r²SCAN+U gives O6 Ti2 W1 [Cm, monoclinic] a density of 6.37 g/cm³ and an energy above competing phases of 17 meV/atom.
r²SCAN gives Ge1 Ti1 Zn1 [Cmcm, orthorhombic] a density of 6.54 g/cm³, an energy above competing phases of 121 meV/atom, a cohesive energy of 3.67 eV/atom and a states at Fermi level of 0.40 per eV per atom.
r²SCAN gives K1 Mg1 Rb1 Sb1 [P4/nmm, tetragonal] a density of 2.62 g/cm³ and a cohesive energy of 1.98 eV/atom.
r²SCAN predicts that Ge16 In4 Mg1 Na12 Zn12 [I-43m, cubic] has a density of 4.66 g/cm³, an energy above competing phases of 202 meV/atom, a cohesive energy of 2.28 eV/atom and a states at Fermi level of 0.33 per eV per atom.
r²SCAN+rVV10 predicts that Na2 O2 Y1 [P-3m1, trigonal] has a density of 3.16 g/cm³, an energy above competing phases of 45 meV/atom, a cohesive energy of 4.89 eV/atom and a states at Fermi level of 0.09 per eV per atom.
r²SCAN predicts that Be1 Fe1 Ge1 [I4mm, tetragonal] has a density of 7.25 g/cm³, an energy above competing phases of 205 meV/atom and a cohesive energy of 4.04 eV/atom.
r²SCAN predicts that ZrSi2 [Cmcm] has a density of 4.87 g/cm³, an energy above competing phases of -2 meV/atom, a cohesive energy of 5.66 eV/atom and a states at Fermi level of 0.21 per eV per atom. Experimentally, ZrSi2 (Cmcm) has a density of 4.9 g/cm³ (C49, x-ray).
r²SCAN+rVV10 gives Be1 Mg19 Se20 [P3m1, trigonal] a density of 4.22 g/cm³, an energy above competing phases of 26 meV/atom and a cohesive energy of 3.73 eV/atom.